Simulation summary

Crystal	Symmetry	Case	Method	Remark	Result
elementary step SiF₂I₂* → SiFI₂* + F* at the Si/Ti-terminated (0001) surface of Ti₅Si₃	-	-	harmonic transition-state theory on RPBE//rev-vdW-DF2	the program warned about an electronic state; the barrier may be too low, as DFT didn't follow the whole path; it probably has a faster way to split	log10 of the reverse rate coefficient in s⁻¹ per surface site at 300 °C, for unit coverages of the reacting species -0.6; log10 of the reactive sticking coefficient at 300 °C 0.0
4H-SiC	-	Ti_Si–V_C center, charge-state-specific ground-state geometry	HSE	not checked against measurements	ε(+2/+1) − E_VBM at ΔV/V = -1.5% (hydrostatic) 0.850 eV; ε(+2/+1) − E_VBM at ΔV/V = +1.5% (hydrostatic) 0.877 eV; ε(+2/+1) − E_VBM at -2% biaxial (001) strain 0.636 eV; ε(+2/+1) − E_VBM at +2% biaxial (001) strain 0.887 eV; (+2/+1) charge transition level above the VBM at -1% strain under uniaxial stress along [100], most favorable defect orientation 0.757 eV; (+2/+1) charge transition level above the VBM at +1% strain under uniaxial stress along [100], most favorable defect orientation 0.848 eV
x = 1.75 composition of a-SiOₓ modeled by Si₄₀O₇₀	-	reaction Si-Si + NH3 → Si-NH2 + H-Si of one molecule with one Si-Si bond, cleaving one typical 2.31 Å bond, attacked Si center with 3 O and 1 Si ligands, leaving Si with 3 O and 1 Si, angles to the bond at the leaving atom 104°, 112° and 113°	r2SCAN on r2SCAN+rVV10 geometries	the same calculation in r2SCAN+rVV10 missed its lab check on reaction energies; the glass is a bond-switching model	reaction energy relative to the gas-phase molecule and the pristine glass (negative = exothermic) 0.69 eV
the reaction dmap* + HI* → Hdmap* + I* on Cu(111)	-	Hdmap: 1-dimethylamino-2-propanol, dmap: 1-dimethylamino-2-propoxide	rev-vdW-DF2	a lower path, on which other bonds change too, may exist	TS I···H distance (bond cleavage) 1.65 Å; O-H bond length in the transition state (forming bond) 2.92 Å; absolute value of the transition-state imaginary frequency, frozen slab 142 cm^-1; q_Bader(ads) at the TS -0.50 e; ΔE_ZPE‡ for the forward reaction -0.03 eV
amorphous 1:3:6 indium-gallium-zinc oxide	-	O atom (neighbours Ga at 1.94 Å (which has 4 O), Zn at 2.00 Å (4 O), Zn at 2.05 Å (3 O), Zn at 2.10 Å (3 O); 2.64 Å from the defect) at interstitial H (charge -1; as H on metal; nearest metals Zn at 1.6 Å, Zn at 1.7 Å, Zn at 2.9 Å, Zn at 3.1 Å and Zn at 3.2 Å)	r²SCAN	not checked against measurements; a learned potential made the glass; usually not the lowest form at this charge; includes a lasting rearrangement of the glass; without the cell's charged background, about 0.2 eV higher per unit of positive charge; with the core hole its sign may differ	initial-state chemical shift of the O 1s binding energy from its mean in the defect-free film 0.23 eV; initial-state ΔBE(O 1s) vs. the same atom without the defect 0.39 eV
rearranged form of amorphous Al2O3 with OH, then modified (added HF: 0.9 per nm²)	-	recoil ejection of AlF(OH) from the surface, kick along the outward normal to the group AlF(OH) as a whole, which has 2 Al-O bonds to the surface and whose Al lies 2.05 Å below the highest atom, 1.11 nm² cell at 0 K	r2SCAN molecular dynamics	not checked against measurements; a learned potential made the glass; the threshold for a recoil of one of its atoms alone could be quite different	threshold energy for recoil ejection 15.8 eV; threshold recoil energy as a multiple of the removal energy without relaxation 1.85
hydroxylated rutile SnO₂(110) (4.7 terminal OH nm⁻², 4.7 bridging OH nm⁻²)	-	reaction O-SnBr3* + H2O → O-SnBr2(OH)* + HBr (co-reactant's ligand exchange; following O-H* + SnBr4 → O-SnBr3* + HBr; the grafted Sn is bonded to one O and one OH of the surface), 1.29 nm² surface cell	ωB97M-V//r2SCAN+rVV10	not checked against measurements; sensitive to the slab's thickness	E_ads before reaction (negative = bound) -0.60 eV; ΔE_rxn from the separated reactants to the separated products 0.49 eV; E_rxn with the gaseous product still adsorbed, relative to the separated reactants 0.23 eV; desorption energy of the gaseous product 0.26 eV
a-InGaO (In:Ga = 3:1)	-	O atom (bonded to 2 In and 1 Ga; 3.78 Å from the defect) at an O vacancy holding two H (charge +2; as one H on metal and a hydroxyl; the missing O was bonded to 4 In; nearest metals In at 2.2 Å, In at 2.2 Å, In at 2.2 Å, In at 2.7 Å and In at 3.8 Å)	LAK on r2SCAN geometries	such values missed their lab check; a learned potential made the glass	¹⁷O quadrupolar coupling constant C_Q 4.98 MHz
Pd₃Be	Cmcm	(111) single crystal, transport along [11̄0], fully diffuse surface scattering (p = 0)	r2SCAN + a Boltzmann size-effect model	not checked against measurements; its bulk resistivity comes from a calculation that missed its lab check	resistivity at 295 K for a film thickness of 5 nm 15.8 μΩ cm; resistivity at 295 K for a film thickness of 10 nm 11.1 μΩ cm; resistivity at 295 K for a film thickness of 20 nm 8.39 μΩ cm
gaseous S(NHMe)(NEtMe)⁺	-	doublet, cation of: (ethylmethylamido)(methylamido)sulfur	ωB97X-D3(BJ)	-	ZPE 4.562 eV
Si	-	Te_Si–Te_Si center, charge-state-specific ground-state geometry	HSE	-	P_min (q = +1, EF at VBM), lowest principal value of the elastic dipole tensor Pij (P > 0 for expansion) 13.4 eV; middle eigenvalue of the elastic dipole tensor, charge state +1, EF at the valence band maximum (positive for lattice expansion) 13.4 eV; most positive principal value of the elastic dipole tensor for charge state +1, Fermi level pinned at the VBM (positive for an expansive defect) 17.6 eV
InAl₃P₄	P4̄3m	Cu_Al center, alloy with an ordered atomic arrangement	HSE	less sure for a partly filled d or f shell; the host's gap may be too narrow; this method missed its lab check	(0/−1) thermodynamic transition level above the valence band edge 0.60 eV; (0/−1) thermodynamic transition level below the conduction band edge 1.80 eV; (−1/−2) thermodynamic transition level above the valence band edge 1.27 eV; (−1/−2) thermodynamic transition level below the conduction band edge 1.13 eV